First-principles data

crystal; symmetry; system; theory; remark; result
sinoite (N2OSi2); -; Si-site vanadium, charge 0, spin 1/2, about C1 symmetry, nucleus: O with 1 Si at 1.62 Å and 1 V at 1.75 Å, 1.75 Å from the atom with the most spin; HSE06; -; Np↑ − Np↓ in the atom's PAW sphere -0.006 electrons
GaInO4Zn; R3m; In-site Hf (Hf_In), modeled as ordered, net charge +1 per defect, ignoring phonon scattering by free carriers, mean over all directions; r2SCAN + T-matrix and Boltzmann transport; "this method missed its lab check on dopants that give free carriers; the defect's scattering is probably a little low; the real, disordered material conducts heat much less well"; critical defect concentration for a 10% drop in κL at 300 K 8.3e+19 per cm³
wet-etch step in which H2O2 cleaves the Sc-N bond of ScCl2(H2O)-NHSc(OH)2(H2O), a cluster representing ScN, in water without breaking its own O-O bond; -; extra explicit waters: 3, etchant: 1 M, path: new group binds to the metal first; ωB97M-V/SMD//B3LYP-D4; "this method missed its lab check; no saddle was found, so a constrained structure stands in for it; includes the metal's uptake of water; the metal may hold too few waters; forms with a further bridge, which can be much lower, were left out"; ΔEel of the Sc–N bond-breaking transition state TS3 vs. separated reactants -112.0 kJ/mol
amorphous oxide of In and Ga in the atomic ratio 1:2; -; "Ga atom (bonded to 5 O; to 4 O without the defect; 2.71 Å from the defect) at an O vacancy holding two H (charge +2; as one H on metal and a hydroxyl; the missing O was bonded to 3 Ga; nearest metals Ga at 1.8 Å, Ga at 2.3 Å, Ga at 2.7 Å, Ga at 3.0 Å and Ga at 3.0 Å)"; HSE06 on r2SCAN geometries; "such values missed their lab check; a learned potential made the glass"; C_Q(⁷¹Ga) 20.1 MHz
Si(100)-(2×1), with one H on each dimer atom; -; reaction Si-H* + Ti(C5Me5)(OMe)3 → Si-Ti(C5Me5)(OMe)2* + MeOH (ligand exchange on a hydrogen-ended surface), 1.18 nm² cell; HSE06-D3(BJ)//r2SCAN+rVV10; "its k-points omit Γ, so the gap may be too wide; the saddle may be that of another motion"; calculated energy gap of the thin slab including surface states at the reaction's saddle point 2.03 eV
reaction Rh(acac)3* + H* → Rh(acac)2* + Hacac* on Rh(211) precovered with 10.1 H per nm²; -; 1.78 nm² cell, Hacac: acetylacetone (enol), acac: acetylacetonate; harmonic transition-state theory on RPBE//rev-vdW-DF2; "the barrier may be too low, as DFT didn't follow the whole path; a lower path may have been missed; only an estimate, as no saddle converged; may be too fast, as any rise to the separated fragments isn't counted"; "log10 k_fwd (s⁻¹ per site, unit coverages) at 200 °C -6.1; log10 k_fwd (s⁻¹ per site, unit coverages) at 300 °C -2.7; log10 k_fwd (s⁻¹ per site, unit coverages) at 400 °C -0.3"
an N dangling bond (backed by three Ga) with added F near the interface of SiO2 on the polar faces of GaN; -; 1.1 Å into the GaN from interface 2, the N face, (000-1), of GaN against SiO2; HISS; "one site in one model; the site was built around H, so may be tight; a lower structure may be missing; a nearby site is lower; a lower state of another sort isn't counted; not checked against measurements"; fluorine binding energy (positive when bound, relative to the free atom) for a charge-conserving reaction at q = 0 1.29 eV
an O vacancy in amorphous In-Si-Zn oxide (In:Si:Zn = 3:1:2); -; mean over sites; r2SCAN + transition-state theory; "a learned potential made the glass; not checked against measurements"; "order of magnitude (log10) of the per-second rate of the vacancy's lowest-barrier move at 100 °C, charge state +2 3.7; order of magnitude (log10) of the per-second rate of the vacancy's lowest-barrier move at 250 °C, charge state +2 6.4; order of magnitude (log10) of the per-second rate of the vacancy's lowest-barrier move at 400 °C, charge state +2 7.9"